DFT results

Within PBEsol, ScGaIn₂O₆ (P6̄m2) (1/1 SL) is found to have a calculated energy gap of 1.83 eV.